DFT results

Compound & Symmetry & System & Method & Cubic anharmonic force as a percentage of the harmonic force at classical thermal displacements & Percentage share of four-phonon interactions in the scattering of heat-conducting phonons & Wave-like tunneling share of κ_L in percent \\
\hline
MoAl₃ intermetallic & C2/m, No. 12 & 300 K & r2SCAN & 12 & 3 & 4 \\
LiMnFeO₄ (lithium manganese iron oxide) & Imma, No. 74 & 600 K & r2SCAN+U & 21 & 8 & 7 \\
Ca4 P2 Te1 & I-42d, No. 122 & 600 K & r2SCAN+rVV10 & 24 & 12 & 31 \\
Cu2ZnSiTe3S & Cm & at 300 K & r2SCAN & 21 & 12 & 1 \\
Ru₅Si₃ (ruthenium silicide) & Pbam, No. 55 & 600 K & r2SCAN & 22 & 12 & 27 \\
BaSeS2 & P-421m & at 300 K & r2SCAN+rVV10 & 21 & 6 & 4 \\
RbPd₂F₅ (rubidium palladium fluoride) & Imma, No. 74 & 300 K & r2SCAN & 23 & 30 & 30 \\
P2 Pd3 S2 Se6 & P-3m1, No. 164 & 300 K & r2SCAN+rVV10 & 17 & 10 & 3 \\
trivanadium tetrasulfide & C2/m, No. 12 & 300 K & r2SCAN & 16 & 4 & 1 \\
stannite Cu2ZnGeS4 & I-42m & at 600 K & r2SCAN & 29 & 26 & 6 \\
Mo1 S2 Te2 W1 & P-6m2, No. 187 & 600 K & r2SCAN+rVV10 & 19 & 10 & 0.00 \\
Cr1 La3 Mn3 O12 Sr1 & R3, No. 146 & 600 K & r2SCAN+U & 21 & 26 & 59 \\
RbCr5Se8 & C2/m & at 300 K & r2SCAN & 17 & 16 & 7 \\
RhSn₂ intermetallic & I4/mcm, No. 140 & 300 K & r2SCAN & 20 & 11 & 7 \\
cadmium(II) selenide & P6₃mc, No. 186 & 300 K & r2SCAN+rVV10 & 25 & 42 & 2 \\
YMgScS₄ (yttrium magnesium scandium sulfide) & Imma, No. 74 & 300 K & r2SCAN & 19 & 6 & 3 \\
clinopyroxene CaMgGe₂O₆ & - & 600 K & r2SCAN & 22 & 13 & 24 \\
MgZn₂S₃ (magnesium zinc sulfide) & Imm2, No. 44 & 600 K & r2SCAN & 29 & 17 & 3 \\
CuInGeSe4 & I-4 & at 600 K & r2SCAN+rVV10 & 28 & 22 & 5 \\
P1 S2 Se1 Zn1 & C2/m, No. 12 & 300 K & r2SCAN+rVV10 & 16 & 14 & 14 \\
Au₃SnP₇ (gold tin phosphide) & P2₁/m, No. 11 & 600 K & r2SCAN & 24 & 19 & 20 \\
BiIn2S4 & P4/nnc & at 600 K & r2SCAN+rVV10 & 27 & 19 & 21 \\
ZnFeRhO₄ (zinc iron rhodium oxide) & Imma, No. 74 & 600 K & r2SCAN+U & 23 & 9 & 5 \\
LuCu₂O₄ (lutetium copper oxide) & C2/c, No. 15 & 300 K & r2SCAN & 16 & 3 & 2 \\